According to r2SCAN meta-GGA, the 42 In atoms in amorphous In-Ga-Zn oxide (In:Ga:Zn = 3:1:1) (defect-free, quenched sample 6) (remark: such values missed their lab check, which had only other elements; a learned potential made the glass) has a mean size of the quadrupole coupling C_Q of ¹¹⁵In (over all) of 204 MHz, a mean size of the quadrupole coupling C_Q of ¹¹⁵In (over the 18 bonded to 5 O) of 233 MHz and a mean size of the quadrupole coupling C_Q of ¹¹⁵In (over the 23 bonded to 6 O) of 179 MHz.
According to HSE06 on r²SCAN geometries, the 28 In atoms in amorphous multicomponent oxide with In, Ga and Zn cations in a mole ratio of 2:1:2 (non-defective cell, melt-quench realization 7) (remark: such values missed their lab check, which had only other elements; a learned potential made the glass) has a mean size of the quadrupole coupling C_Q of ¹¹⁵In (over all) of 223 MHz, a mean size of the quadrupole coupling C_Q of ¹¹⁵In (over the 3 bonded to 4 O) of 259 MHz, a mean size of the quadrupole coupling C_Q of ¹¹⁵In (over the 9 bonded to 5 O) of 242 MHz and a mean size of the quadrupole coupling C_Q of ¹¹⁵In (over the 16 bonded to 6 O) of 204 MHz.
At the r2SCAN meta-GGA level, the 12 In atoms in amorphous indium zinc oxide with an atomic In:Zn ratio of 1:5 (non-defective cell, melt-quench realization 6) (remark: such values missed their lab check, which had only other elements; a learned potential made the glass) shows a mean size of the quadrupole coupling C_Q of ¹¹⁵In (over all) of 195 MHz, a mean size of the quadrupole coupling C_Q of ¹¹⁵In (over the 5 bonded to 5 O) of 185 MHz and a mean size of the quadrupole coupling C_Q of ¹¹⁵In (over the 6 bonded to 6 O) of 193 MHz.
According to r2SCAN meta-GGA, the 60 In atoms in amorphous multicomponent oxide with In, Ga and Zn cations in a mole ratio of 10:1:1 (non-defective cell, melt-quench realization 6) (remark: such values missed their lab check, which had only other elements; a learned potential made the glass) has a mean size of the quadrupole coupling C_Q of ¹¹⁵In (over all) of 211 MHz, a mean size of the quadrupole coupling C_Q of ¹¹⁵In (over the 25 bonded to 5 O) of 214 MHz and a mean size of the quadrupole coupling C_Q of ¹¹⁵In (over the 32 bonded to 6 O) of 206 MHz.